Computed values

Calculations on the reaction Ru(Cp)* + O* → Ru* + cyclo[CH(O)CHCHCHCH]* on Ru(0001) with rev-vdW-DF2 (remark: the saddle is only one stage's, and another may be higher; DFT didn't follow the whole path) yield a breaking Ru-C bond distance at the TS of 2.31 Å, a C-O bond length in the transition state (forming bond) of 1.48 Å, a magnitude of the imaginary vibrational wavenumber at the saddle point, slab kept rigid of 126 cm⁻¹, a q_Bader(ads) at the TS of -0.89 e and a ZPE correction to E_a,fwd of -0.09 eV.